Calculated properties

Task: estimate the r2SCAN result for C₂GaInSc₄ in P6̄m2.
Answer: density 4.506 g cm⁻³, nearest-neighbor distance averaged over all atoms 2.496 angstrom, lattice constant a 3.322 angstrom, unit-cell parameter c 14.97 angstrom and mean bond length between the Ga site and its 12 nearest neighbours 3.188 angstrom

Task: estimate the r2SCAN result for BeLi₂S₄Sn in I4̄.
Answer: density 2.840 g cm⁻³, nearest-neighbor distance averaged over all atoms 2.237 angstrom, lattice constant a 5.562 angstrom, unit-cell parameter c 10.20 angstrom and average S-site bond length (first coordination sphere) 2.125 angstrom

Task: estimate the r2SCAN result for NbFeIr6 in P-6m2 (remark: not the ground state).
Answer: density 18.80 g cm⁻³, nearest-neighbor distance averaged over all atoms 2.696 angstrom, lattice constant a 5.499 angstrom, unit-cell parameter c 4.391 angstrom, mean interatomic distance between niobium and its 12 nearest neighbouring atoms 2.740 angstrom and mean interatomic distance between iron and its 12 nearest neighbouring atoms 2.721 angstrom

Task: estimate the HSE06 result for HfZr2GeO8 in P2/m.
Answer: density 6.582 g cm⁻³, nearest-neighbor distance averaged over all atoms 1.997 angstrom, lattice constant a 4.727 angstrom, unit cell dimension b 3.163 angstrom, unit-cell parameter c 9.478 angstrom and angle between the a and c axes of the conventional cell 91.08 deg